Simulation summary

1. bare (0001)-oriented β-Si3N4 surface, F atom (bonded to C; one of 2 alike) of intact adsorbed CHF3, surface coverage 0.67 nm⁻²: PBEsol ΔSCF on r2SCAN+rVV10 geometries (remark: not checked against measurements; the surface is metastable, as it has a lower form; at best metastable, as a reacted form is lower; less sure, as electrons probably drifted into a level that the hole pulls down) core-level F 1s binding-energy shift (relative to F bonded to C in gaseous CHF3) 0.43 eV
2. amorphous SiO2 bearing 4.1 OH groups per square nanometer, F atom (in a molecule with no bond to the surface; bonded to Si; accepting an H bond from O) of intact adsorbed SiMe3F, surface coverage 0.69 nm⁻²: r2SCAN ΔSCF on r2SCAN+rVV10 geometries (remark: not checked against measurements; one small patch, and a learned potential made the glass; the surface is metastable, as it has a lower form) core-level F 1s binding-energy shift (relative to F bonded to Si in gaseous SiMe3F) -0.16 eV, initial-state part of the F 1s shift (relative to F bonded to Si in gaseous SiMe3F) 0.82 eV, final-state (screening) part of the F 1s shift (relative to F bonded to Si in gaseous SiMe3F) -0.98 eV
3. HfZrO4 (HZO) (Pc, no. 7), Sr–F defect pair (Sr_Hf–F_O), polar orthorhombic phase, Hf and Zr in alternate (001) planes, charge -1, on the O site with 2 Hf at 2.04 to 2.13 Å and 1 Zr at 2.17 Å, atom: F with 1 Hf at 2.15 Å, 1 Zr at 2.15 Å, 1 Sr at 2.26 Å and 5 O at 2.35 to 2.77 Å, part of the defect: r2SCAN ΔSCF (remark: such values missed their lab check, which had only other elements) core-level F 1s binding-energy shift (relative to F on O's site at charge +1) -0.47 eV, initial-state part of the F 1s shift (relative to F on O's site at charge +1) -0.61 eV, final-state (screening) part of the F 1s shift (relative to F on O's site at charge +1) 0.14 eV
4. bare, unpassivated (001) surface of the C54 polymorph of TiSi2, F atom (bonded to C; one of 2 alike) of intact adsorbed CF3, surface coverage 0.64 nm⁻²: r2SCAN ΔSCF on r2SCAN+rVV10 geometries (remark: not checked against measurements; the thin slab distorts; the surface is metastable, as it has a lower form) core-level F 1s binding-energy shift (relative to F bonded to H in gaseous HF, after adding the adsorbate-free surface's work function) -2.51 eV, initial-state part of the F 1s shift (relative to F bonded to H in gaseous HF, after adding the adsorbate-free surface's work function) 1.37 eV, final-state (screening) part of the F 1s shift (relative to F bonded to H in gaseous HF, after adding the adsorbate-free surface's work function) -3.88 eV
5. (OH + H)/Si0.5Ge0.5(100) (Si–OH and Ge–H on each dimer, alternate sides of the row), F atom (in C4F6; bonded to C; F-C 1.31 Å; one of 3 alike) of reacted hexafluorobutadiene (inserted into a surface Ge-Si bond), surface coverage 0.82 nm⁻²: PBEsol ΔSCF on r2SCAN+rVV10 geometries (remark: not checked against measurements; one random arrangement of the alloy; other products may be lower; less sure, as electrons probably drifted into a level that the hole pulls down) core-level F 1s binding-energy shift (relative to F bonded to C in gaseous C4F6, a mean over 6 such atoms) -1.42 eV
6. pristine MgO (100) facet, F atom (in FN; bonded to N, and to Mg of the surface) of reacted NF3 (split into FN (on Mg and O) and 2 × F (on Mg)), surface coverage 0.71 nm⁻²: HSE06 ΔSCF on r2SCAN+rVV10 geometries (remark: not checked against measurements; other products may be lower; less sure, as electrons probably drifted into a level that the hole pulls down) core-level F 1s binding-energy shift (relative to F bonded to N in gaseous NF3) -5.31 eV
7. a-HfO2 with F coverage of 6.7 nm⁻², F atom (bonded to Hf of the surface; one of 2 alike) of reacted NF3 (split into NO (with O from the slab, with no bond to the surface) and 3 × F (on Hf)), surface coverage 0.84 nm⁻²: r2SCAN ΔSCF on r2SCAN+rVV10 geometries (remark: not checked against measurements; one small patch, and a learned potential made the glass; the surface is metastable, as it has a lower form; other products may be lower) core-level F 1s binding-energy shift (relative to F bonded to N in gaseous NF3) -4.81 eV, initial-state part of the F 1s shift (relative to F bonded to N in gaseous NF3) -2.65 eV, final-state (screening) part of the F 1s shift (relative to F bonded to N in gaseous NF3) -2.16 eV
8. Ge (germanium), F–S defect pair (F_i–S_Ge), at the measured lattice, charge -1, atom: F with 2 Ge at 1.85 to 2.39 Å, part of the defect: PBEsol ΔSCF on r2SCAN geometries (remark: such values missed their lab check, which had only other elements; one k-point can split like atoms by about 0.3 eV) core-level F 1s binding-energy shift (relative to interstitial F at charge -1) 1.38 eV
9. ZrSiO4 (zirconium silicate) (I4_1/amd, no. 141), vacancy–F defect pair (Va_O–F_O), charge +3, atom: F with 2 Zr at 2.11 to 2.22 Å and 2 O at 2.43 to 2.54 Å, part of the defect: r2SCAN ΔSCF (remark: such values missed their lab check, which had only other elements) core-level F 1s binding-energy shift (relative to F on O's site at charge +1) -2.71 eV, initial-state part of the F 1s shift (relative to F on O's site at charge +1) -2.25 eV, final-state (screening) part of the F 1s shift (relative to F on O's site at charge +1) -0.46 eV
10. pristine GaN (10-10) facet, F atom (bonded to Ga of the surface; F-surface Ga 1.75 Å) of reacted SF6 (split into F3S (on N), F (on N) and 2 × F (on Ga)), surface coverage 1.01 nm⁻²: HSE06 ΔSCF on r2SCAN+rVV10 geometries (remark: not checked against measurements; other products may be lower) core-level F 1s binding-energy shift (relative to F bonded to S in gaseous SF6) -6.53 eV
11. hydroxylated hexagonal La2O3(0001), with 10.0 OH per nm², F atom (bonded to La of the surface; accepting 2 H bonds from O) of reacted ClF3 (split into ClF2 (on La) and F (on La)), coverage 0.83 per nm²: PBEsol ΔSCF on r2SCAN+rVV10 geometries (remark: not checked against measurements; one of several forms of this termination; the surface is metastable, as it has a lower form; other products may be lower; a little less sure, as it converged slowly) core-level F 1s binding-energy shift (relative to F bonded to Cl in gaseous ClF3, a mean over 3 such atoms) -5.68 eV
12. hydroxylated bixbyite In2O3(111), with 3.4 bridging OH per nm², F atom (in F5W; bonded to W; F-W 1.89 Å) of the adsorbed product of the step O-H* + WF6 → O-WF5* + HF, coverage 0.56 per nm²: PBEsol ΔSCF on r2SCAN+rVV10 geometries (remark: not checked against measurements; the product may have lower forms; less sure, as electrons probably drifted into a level that the hole pulls down) core-level F 1s binding-energy shift (relative to F bonded to W in gaseous WF6) -3.80 eV
13. amorphous Si2N2O with 1.7 NH2, 3.4 OH and 3.4 NH per nm², F atom (bonded to W; one of 6 alike) of intact adsorbed WF6, coverage 0.85 per nm²: PBEsol ΔSCF on r2SCAN+rVV10 geometries (remark: not checked against measurements; one small patch, and a learned potential made the glass; the surface is metastable, as it has a lower form; a bond of the surface opens; less sure, as electrons probably drifted into a level that the hole pulls down) core-level F 1s binding-energy shift (relative to F bonded to W in gaseous WF6) -3.84 eV
14. pristine (-111) facet of m-ZrO2, F atom (in F3S; bonded to S) of reacted SF4 (split into F3S (on O and Zr) and F (on Zr)), surface coverage 0.75 nm⁻²: PBEsol ΔSCF on r2SCAN+rVV10 geometries (remark: not checked against measurements; other products may be lower) core-level F 1s binding-energy shift (relative to F bonded to S in gaseous SF4, a mean over 4 such atoms) -1.31 eV
15. pristine RuAl (110) facet, F atom (in C4F3; bonded to C; F-C 1.34 Å) of reacted hexafluorobutadiene (split into 3 × F (on Al and Ru) and C4F3 (on Al and Ru)), surface coverage 1.00 nm⁻²: PBEsol ΔSCF on r2SCAN+rVV10 geometries (remark: not checked against measurements; other products may be lower) core-level F 1s binding-energy shift (relative to F bonded to C in gaseous C4F6, F-C 1.35 Å, after adding the adsorbate-free surface's work function) -2.64 eV
16. Si(100)-(2×1), with one F on each dimer atom, F atom (in F4S, which has no bond to the surface; bonded to S; F-S 1.55 Å; one of 2 alike) of reacted SF6 (split into F4S (with no bond to the surface) and 2 × F (on Si)), coverage 0.85 per nm²: r2SCAN ΔSCF on r2SCAN+rVV10 geometries (remark: not checked against measurements; other products may be lower; less sure, as electrons probably drifted into a level that the hole pulls down) core-level F 1s binding-energy shift (relative to F bonded to S in gaseous SF6) -0.57 eV, final-state (screening) part of the F 1s shift (relative to F bonded to S in gaseous SF6) -1.78 eV